| formula | system | functional | remark | core-level O 1s binding energy (from the vacuum level of the adsorbate-free surface, calibrated to one measured line) [eV] | core-level O 1s binding-energy shift (relative to the substrate's own line) [eV] |
|---|---|---|---|---|---|
| α-cristobalite SiO₂(101) surface with 4.9 single silanol groups per nm² | O atom (in C4H10AlO3; bonded to 2 O) of the adsorbed product of the step O-AlEt2* + O3 → O-AlEt(OOOEt)* (earlier: AlEt3 monomer binds at O-H and loses Et as C2H6), at a coverage of 0.61/nm² | HSE06 ΔSCF on r2SCAN+rVV10 geometries | its lab check passed, but had no case like this; the product may have lower forms; less sure, as electrons probably drifted into a level that the hole pulls down | 540.06 | 2.11 |